- FrLiPo in P4/nmm, no. 129: PET-MAD-S 1.6 (machine-learned potential) elastic stiffness constant C$_{44}$ 4.78 GPa, Hill-averaged Poisson ratio 0.277, v$_L$ (polycrystal) 1.804 km s⁻¹, S-wave velocity of the polycrystalline material 1.002 km s⁻¹, Θ$_D$ (elastic) 97.78 K